Formula  Symmetry  System  Theory  Remark  Result  lab value
zinc blende gallium(III) phosphide  -  hydrogen interstitial paired with a nitrogen-on-phosphorus substitution, lowest-energy configuration for each charge state  r²SCAN  not checked against measurements  E(+1/0) - E_VBM 0.99 eV; pressure dependence of the (+1/0) level above E_V, d(E_T − E_V)/dP -12 meV/GPa; pressure dependence of the (+1/0) level depth below E_C, d(E_C − E_T)/dP -7 meV/GPa  -
monoclinic HfO2  P21/c  Zr on Hf's site next to interstitial H, charge -1, C1 symmetry  r²SCAN  -  length of the shortest H–Hf bond at the defect center 1.978 Å; net integrated spin magnetization 0 μ_B  -
the aqueous equilibrium [Pb(NH3)(H2O)5]²⁺ + NH3 ⇌ [Pb(NH3)2(H2O)2]²⁺ + 3 H2O  -  -  LC-ωPBE-D3(BJ)/SMD//B3LYP-D4 with no outer waters  the same calculation in ωB97M-V/SMD missed its lab check; the method's mean absolute error on like measurements is 8.8 log units  log10 of the association constant at 25 °C 6.8  -
AlN(0001) surface with 3/4 of the topmost Al atoms terminated by NH2 and the remaining 1/4 by NH3  -  surface N atom (bonded to 2 H and Al; accepting 3 H bonds from N, donating an H bond to N; level with the adsorbate-free surface's top heavy atom) beside reacted HF (split into F (on Al) and H (on N)), adsorption density 1.00 nm⁻²  r2SCAN ΔSCF on r2SCAN+rVV10 geometries  its lab check passed, but had no case like this; the slab has an unscreened polarization field; other products may be lower  final-state term of ΔE_B(N 1s) relative to the substrate peak 0.92 eV  -
reaction Cu(acac)2* → Cu(acac)* + acac* on Al-terminated θ-CuAl2(001) precovered with 21.9 Cu per nm²  -  1.83 nm² cell, acac: acetylacetonate  harmonic transition-state theory on RPBE//rev-vdW-DF2  the surface itself rearranges; the layer rearranges into a lower form than its reference; an adsorbed state may be short-lived; it may split as it lands; the barrier may be far too high, as the path may not begin at the reactant's lowest pose; counts from the reactant's rearranged layer; the layer is metastable; may be too fast, as any rise to the separated fragments isn't counted  log₁₀ of the forward rate constant k_f (s⁻¹) at 200 °C 13.0; log₁₀ of the forward rate constant k_f (s⁻¹) at 300 °C 13.1; log₁₀ of the forward rate constant k_f (s⁻¹) at 400 °C 13.1  -
amorphous InGaZnO4 (cooled at 270 K/ps)  -  O atom (bonded to 1 In, 2 Ga and 1 Zn; 3.86 Å from the defect) at interstitial H (charge -1; as H on metal; nearest metals Zn at 1.7 Å, In at 1.9 Å, Ga at 2.9 Å, In at 3.1 Å and Ga at 3.5 Å)  r²SCAN  such values missed their lab check; a learned potential made the glass; usually not the lowest form at this charge; includes a lasting rearrangement of the glass  ¹⁷O quadrupolar coupling constant C_Q 2.91 MHz; quadrupolar asymmetry parameter η_Q 0.68  -
reaction between H2O2 and Al(OH)2(NHAl(OH)2(H2O))(H2O) in water yielding Al(OH)2(OOH)(H2O) and Al(OH)2(NH2)(H2O)  -  in pure water, 1 M undissociated molecules, continuum solvation only  r2SCAN-D4/SMD//B3LYP-D4  checked against only a few measurements  Δ_rG(25 °C) -17.9 kJ mol⁻¹  -
gas-phase dissociative electron attachment e⁻ + NHEt → C2H5⁻ + NH  -  parent molecule: ethylaminyl radical  ωB97M-V//ωB97X-D3(BJ)  not checked against measurements  thermodynamic threshold energy at 0 K 3.61 eV  -
wurtzite GaN with Sc on 50% of the cation sites  -  stress-free, one quasi-random Ga24Sc24N48 cell, uniform polarization reversal through the layered hexagonal structure  r²SCAN  -  P_s along c (ΔP/2) 103.0 μC/cm2  -
amorphous ternary oxide containing indium and gallium in a mole ratio of 2 to 1  -  O atom (bonded to 4 In at 2.13 to 2.24 Å), melt-quench model no. 1, without defects  HSE06 on r2SCAN geometries  such values missed their lab check; a learned potential made the glass  ¹⁷O quadrupolar coupling constant C_Q 2.95 MHz  -
hcp osmium  -  -  r²SCAN  not checked against measurements  λ_ep 0.439; transport electron-phonon coupling constant λ_tr along a 0.512; transport electron-phonon coupling strength λ_tr for current along c 0.474; ω_ln (log-averaged phonon frequency) 19.8 meV  electron–phonon coupling constant 0.39 (by McMillan's formula)
Al at the fcc Ir Σ5 (210)[001] symmetric tilt GB  -  preferred segregation site, areal solute density 1/0.83 nm⁻²  r²SCAN  -  r_min(Al–Ir) measured from the solute 2.39 Å; q_Bader of the Al solute 2.26 e; atomic volume of the Al solute (Voronoi) 14.8 Å^3  -